Computed values

TaGe2 in #180; r2SCAN meta-GGA; bulk modulus: 164 GPa
Sc2TiLaO6 in #146; MACE-MPA-0 (machine-learned potential); bulk modulus: 134 GPa
Zr2Cu2GeSiSb2 in P-4m2; r2SCAN meta-GGA; bulk modulus: 108 GPa
La4ZnAg2Ga in #166; SevenNet-l3i5 (machine-learned potential); bulk modulus: 47 GPa
Ti6Ge2Pt in #189, on the lattice of Ti6Ge2Si; PET-MAD-S 1.6 (machine-learned potential); bulk modulus: 141 GPa
RhInCu2 in #25, on the lattice of RhAgCu2; r2SCAN meta-GGA; bulk modulus: 199 GPa
HfZr2Mg3 in #139; PET-OMAD-S (machine-learned potential); bulk modulus: 71 GPa
InBi2 in #191; SevenNet-0 (machine-learned potential); bulk modulus: 41 GPa
CO2 in #136, at 4 GPa; rev-vdW-DF2; bulk modulus: 31 GPa [experimental value: CO2 (Pa-3) at ambient pressure: bulk modulus = 6.35 GPa (150 K, adiabatic)]
HfPdGa in #189; DFT (PBEsol); bulk modulus: 159 GPa
PtAgIr6 in #123; r2SCAN meta-GGA; bulk modulus: 314 GPa
AgZrPO5 in #15; MACE-MPA-0 (machine-learned potential); bulk modulus: 96 GPa
MgAu5Sn in #123; DFT (PBEsol); bulk modulus: 113 GPa
Zn2Si2P3Sb in #5, on the lattice of Zn2Si2As3Sb; SevenNet-0 (machine-learned potential); bulk modulus: 43 GPa
Ga5Al3Se5S3 in #156; SevenNet-l3i5+D3(BJ) (machine-learned potential); bulk modulus: 31 GPa
ScMn2In4 in #139; r2SCAN meta-GGA; bulk modulus: 59 GPa